DFT results

crystal	symmetry	functional	result
ordered LaSn$_{0.5}$Si$_{0.5}$	#38	r2SCAN	mean Bader basin volume (La) 26.1 Å³; mean Bader basin volume (Sn) 34.6 Å³; mean Bader basin volume (Si) 29.4 Å³
Ba$_{2}$Ta$_{2}$O$_{7}$	#74	r2SCAN	mean Bader basin volume (Ba) 23.0 Å³; mean Bader basin volume (Ta) 9.2 Å³; mean Bader basin volume (O) 14.1 Å³
YCoRh$_{2}$B	#123	r2SCAN	mean Bader basin volume (Y) 13.3 Å³; mean Bader basin volume (Co) 13.2 Å³; mean Bader basin volume (Rh) 18.1 Å³; mean Bader basin volume (B) 7.2 Å³
CsReBr$_{6}$	#15	r2SCAN+rVV10	mean Bader basin volume (Cs) 35.6 Å³; mean Bader basin volume (Re) 14.3 Å³; mean Bader basin volume (Br) 33.1 Å³
Rb$_{3}$SbAt	#12	r2SCAN+rVV10	mean Bader basin volume (Rb) 30.9 Å³; mean Bader basin volume (Sb) 58.9 Å³; mean Bader basin volume (At) 69.2 Å³
GeSbSe$_{2}$I	#12	r2SCAN+rVV10	mean Bader basin volume (Ge) 18.2 Å³; mean Bader basin volume (Sb) 24.5 Å³; mean Bader basin volume (Se) 29.2 Å³; mean Bader basin volume (I) 40.5 Å³
half-Heusler titanium nickel tin	-	r2SCAN	mean Bader basin volume (Ti) 11.2 Å³; mean Bader basin volume (Ni) 17.1 Å³; mean Bader basin volume (Sn) 23.2 Å³
FrCu$_{3}$TiS$_{4}$	#11	r2SCAN	mean Bader basin volume (Fr) 43.3 Å³; mean Bader basin volume (Cu) 13.1 Å³; mean Bader basin volume (Ti) 9.8 Å³; mean Bader basin volume (S) 28.7 Å³
HfV2Ga4	I4/mmm	r2SCAN	mean Bader basin volume (Hf) 15.3 Å³; mean Bader basin volume (V) 11.7 Å³; mean Bader basin volume (Ga) 17.2 Å³
chalcopyrite copper indium diselenide	#122	r2SCAN	mean Bader basin volume (Cu) 15.6 Å³; mean Bader basin volume (In) 21.3 Å³; mean Bader basin volume (Se) 30.7 Å³
Ca2Ni3PtSi4	P-4m2	r2SCAN	mean Bader basin volume (Ca) 12.3 Å³; mean Bader basin volume (Ni) 15.2 Å³; mean Bader basin volume (Pt) 23.5 Å³; mean Bader basin volume (Si) 15.1 Å³
CaLaAuSi3	Fmmm, #69	r2SCAN	mean Bader basin volume (Ca) 14.2 Å³; mean Bader basin volume (La) 22.5 Å³; mean Bader basin volume (Au) 29.5 Å³; mean Bader basin volume (Si) 21.7 Å³